First-principles data

We ran PBEsol on LaMoN3 (Pmc21) (+1.6% uniaxial strain along [010]) and found that its lowest optical-branch frequency at the BZ center (negative for an imaginary mode) is -75.35 cm^-1.
We ran r2SCAN on C54 TiGe2 ((001) plane strained biaxially by -0.5%) (remark: without LO-TO splitting) and found that its highest-frequency Γ mode without LO–TO splitting is 314 cm^-1.
When chalcopyrite AgAlSe2 is calculated with r2SCAN (remark: without LO-TO splitting), the highest-frequency Γ mode without LO–TO splitting is 360 cm^-1.
When CsTaTeO6 (P312) is calculated with PBEsol (remark: without LO-TO splitting), the highest-frequency Γ mode without LO–TO splitting is 718 cm^-1.